t-ZrO<sub>2</sub> (101) slab in vacuum (P42/nmc, 6 cation layers), planes indexed in a 3.6 Å × 3.6 Å × 5.2 Å cell, no surface passivation, 2 substitutional Sc (Zr site, top cation layer) and 1 vacant O site per 45 Å² cell | PBEsol on r²SCAN+rVV10 geometries (remark: the same calculation in r2SCAN+rVV10 missed its lab check; the doped film is only metastable with the dopants in the middle; includes a rearrangement of a face with the dopants in the middle) | segregation energy relative to the film midplane, with E<sub>seg</sub> < 0 meaning segregation is favourable -0.466 eV per Sc